GGA-PBEsol gives YNi₄Ge (yttrium nickel germanide) in Cmmm a Debye temperature from elastic constants of 420.8 K.
GGA-PBEsol predicts that IrPd intermetallic in P6̄m2 has a Debye temperature from elastic constants of 310.4 K.
GGA-PBEsol gives RbBaSrO₆Cl in R3m a Debye temperature from elastic constants of 333.2 K.
GGA-PBEsol predicts that TaRh₅ intermetallic in Cmmm has a Debye temperature from elastic constants of 467.0 K.
r²SCAN predicts that Ra2ScBiO6 in Fm-3m has a Debye temperature from elastic constants of 418.4 K.
GFN1-xTB (tight binding) gives Ga₅NP₃As in Imm2 a Debye temperature from elastic constants of 354.2 K.
HISS predicts that Li₂AlInSe₄ (lithium aluminum indium selenide) in I4̄ has a Debye temperature from elastic constants of 245.4 K.
r²SCAN gives 4H-silicon carbide (started as P63mc) a Debye temperature from elastic constants of 1194 K. As measured, SiC (P63mc) has a Debye temperature of 1300 K (4H, 300 K).
GGA-PBEsol gives NbAu3 in P4/mmm a Debye temperature from elastic constants of 222.1 K.
r²SCAN predicts that MgSnPBi in I2₁2₁2₁ has a Debye temperature from elastic constants of 210.7 K.
HISS predicts that HfVSi₂O₇ in C2 has a Debye temperature from elastic constants of 586.5 K.
GGA-PBEsol predicts that TaNb₂MoP₄ (tantalum niobium molybdenum phosphide) in Pmm2 has a Debye temperature from elastic constants of 540.0 K.